formula & case & theory & remark & result \\
\hline
amorphous SiO2 with a surface Si-CH3 density of 4.1 nm⁻² & etch step (*O)2Si(CH3)2 + HF(g) + H2O(g) → (*O)SiF(CH3)2 + *OH + H2O(g) (HF breaking the Si-O back bond, with H2O as the proton's relay), 1.45 nm² slab cell, reaction at the Si with starting bonds of 1.64 and 1.65 Å to O and 1.84 and 1.85 Å to C, of which the 1.65 Å one is cleaved & HSE06-D3(BJ)//r2SCAN+rVV10 & may include the release of crowding strain; one patch of a glass that a learned potential made; one site of one small amorphous model & calculated gap between the highest occupied and lowest unoccupied levels of the thin slab, surface states included, after the step and loss of any gaseous product 6.92 eV; E_HOMO of the reacted slab (E_vac = 0, any gas product removed) -8.02 eV; E_LUMO of the reacted slab (E_vac = 0, any gas product removed) -1.10 eV \\
Si(111), with one H on each top Si atom & etch step (*Si)GeH2F + HF(g) + H2O(g) → *SiH + GeH2F2(g) + H2O(g) (HF breaking the last Ge-Si back bond, with H2O as the proton's relay), 1.15 nm² cell & r2SCAN+rVV10 & its k-points omit Γ, so the gap may be too wide & calculated thin-slab bandgap (before the etch step, surface states included) 1.43 eV; calculated gap between the highest occupied and lowest unoccupied levels of the thin slab at the TS, including surface states 1.44 eV; calculated gap between the highest occupied and lowest unoccupied levels of the thin slab, surface states included, after the step and loss of any gaseous product 1.43 eV \\